First-principles data

formula & space group & system & functional & remark & result \\
\hline
HfZrGeSi$_3$N$_8$ & Pm, No. 6 & - & r2SCAN+D3(BJ) & doubtful & hole mass (harmonic mean over directions) 1.436 m_e \\
InAl2P2As & Imm2 & - & DFT-r2SCAN & - & hole mass (harmonic mean over directions) 0.289 m_e; highest zone-centre vibration of the computed cell 419.2 cm⁻¹ \\
InAlS$_3$ & R3c, No. 161 & - & DFT-PBE & - & hole mass (harmonic mean over directions) 0.673 m_e \\
GaBP$_2$ & R3m, No. 160 & - & DFT (LDA) & - & hole mass (harmonic mean over directions) 0.255 m_e \\
Sb$_6$SSe$_4$Te$_4$ & Cm, No. 8 & sheet, 1-layer & rVV10 & doubtful & hole mass (harmonic mean over directions) 0.272 m_e \\
Sc$_2$MgZnAl$_2$O$_8$ & Imm2, No. 44 & - & DFT-PBEsol & doubtful & hole mass (harmonic mean over directions) 1.049 m_e \\
K4PtPd & R-3m & - & DFT-PBEsol & - & hole mass (harmonic mean over directions) 1.539 m_e; shear modulus (Hill average) 6.91 GPa; Young's modulus (Hill average) 17.88 GPa; elastic constant C11 23.27 GPa; elastic constant C12 9.41 GPa \\
PbI$_2$ & Cmce, No. 64 & sheet, 1-layer & DFT (LDA) & - & hole mass (harmonic mean over directions) 1.278 m_e \\
MgZnSc$_4$S$_8$ & F$\bar{4}$3m, No. 216 & - & mBJ & - & hole mass (harmonic mean over directions) 0.671 m_e \\
SnGeSi$_4$ & Cm, No. 8 & - & WC & doubtful: the gap is so narrow that the bands may be inverted & hole mass (harmonic mean over directions) 0.159 m_e \\
Pb$_4$SnSe$_4$Te & R3m, No. 160 & - & vdW-DF2 & doubtful & hole mass (harmonic mean over directions) 0.103 m_e \\
ZnPS$_3$ & C2/m, No. 12 & sheet, 2-layer & r2SCAN+D3(BJ) & - & hole mass (harmonic mean over directions) 0.489 m_e \\
YSc$_4$Al$_2$N$_7$ & Cm, No. 8 & - & DFT-PBEsol & - & hole mass (harmonic mean over directions) 0.437 m_e \\
CuI & P3m1, No. 156 & sheet, 2-layer & PBE+D3(BJ) & - & hole mass (harmonic mean over directions) 0.520 m_e \\
SnSiO$_4$ & C222$_1$, No. 20 & - & DFT-r2SCAN & doubtful & hole mass (harmonic mean over directions) 3.905 m_e \\
YInAlN3 & Cm & - & DFT-r2SCAN & doubtful & hole mass (harmonic mean over directions) 1.993 m_e \\
ZrTi$_3$SO$_7$ & Cm, No. 8 & - & revPBE & - & hole mass (harmonic mean over directions) 2.104 m_e \\
CaPbTe$_2$ & R$\bar{3}$m, No. 166 & - & DFT-PBEsol & - & hole mass (harmonic mean over directions) 0.250 m_e; shear modulus (Hill average) 23.86 GPa; Young's modulus (Hill average) 60.27 GPa; elastic constant C11 71.16 GPa; elastic constant C12 21.33 GPa \\
Ag$_5$Cl$_3$IBr & Imm2, No. 44 & - & DFT-PBEsol & doubtful & hole mass (harmonic mean over directions) 0.631 m_e \\
CuAlI4 & C2/m & - & PBE+D3(BJ) & - & hole mass (harmonic mean over directions) 0.951 m_e; shear modulus (Hill average) 10.74 GPa; Young's modulus (Hill average) 27.37 GPa; Poisson's ratio (Hill average) 0.275 \\
In$_4$SeS$_3$ & R3m, No. 160 & - & PBE+D3(BJ) & - & hole mass (harmonic mean over directions) 0.193 m_e; shear modulus (Hill average) 16.04 GPa; Young's modulus (Hill average) 40.71 GPa; elastic constant C11 71.71 GPa; elastic constant C12 23.58 GPa; elastic constant C13 14.49 GPa \\
ScAlO$_3$ & R3c, No. 161 & - & DFT-PBE & - & hole mass (harmonic mean over directions) 1.108 m_e \\
Ba$_2$CaPbZr$_4$O$_{12}$ & I4/mmm, No. 139 & - & DFT (LDA) & doubtful & hole mass (harmonic mean over directions) 1.332 m_e \\
Mo5Se7Te3 & Cm & - & rev-vdW-DF2 & - & hole mass (harmonic mean over directions) 0.969 m_e \\
AlInN$_2$ & R3m, No. 160 & - & DFT-r2SCAN & - & hole mass (harmonic mean over directions) 0.415 m_e; highest zone-centre vibration of the computed cell 732.5 cm⁻¹ \\
Cs$_2$SiCl$_2$F$_4$ & I4/mmm, No. 139 & - & DFT-PBEsol & - & hole mass (harmonic mean over directions) 2.025 m_e \\
SnSi$_2$N$_4$ & P2$_1$/m, No. 11 & - & rSCAN & - & hole mass (harmonic mean over directions) 1.290 m_e \\
Sn3Si5 & P-43m & - & DFT-PBE & - & hole mass (harmonic mean over directions) 0.128 m_e; highest zone-centre vibration of the computed cell 410.9 cm⁻¹; energy of mixing from Si and Sn in the Fd-3m structure 147.5 meV/atom \\
HfZrTiSiO$_8$ & Imm2, No. 44 & - & LAK & - & hole mass (harmonic mean over directions) 1.798 m_e \\
Al$_6$As$_5$P & Cm, No. 8 & - & DFT-PBE & - & hole mass (harmonic mean over directions) 0.248 m_e; shear modulus (Hill average) 41.00 GPa; Young's modulus (Hill average) 102.8 GPa; highest zone-centre vibration of the computed cell 395.8 cm⁻¹; Poisson's ratio (Hill average) 0.254; Vickers hardness (empirical estimate) 6.191 GPa \\
In$_2$Te$_5$ & I4/m, No. 87 & - & LDA+SOC & - & hole mass (harmonic mean over directions) 0.298 m_e \\
WMoS$_2$Se$_2$ & Pm, No. 6 & sheet, 2-layer & DFT-PBE & - & hole mass (harmonic mean over directions) 1.130 m_e \\